solid C2F6Te2 (SMILES FC(F)(F)[Te][Te]C(F)(F)F), molecular crystal, space group P21/c, 4 formula units per primitive cell by rev-vdW-DF2 (remark: this method missed its lab check on differences between like compounds) -> ΔZPVE (solid → vapor) -1.2 kJ/mol
solid Pd(C8H11O2)2 (C8H11O2 has SMILES CC(=O)C1=C([O-])CCCC1), molecular crystal, space group Pbca, Z = 4 by rev-vdW-DF2 (remark: this method missed its lab check on differences between like compounds) -> ΔZPVE (solid → vapor) -2.9 kJ/mol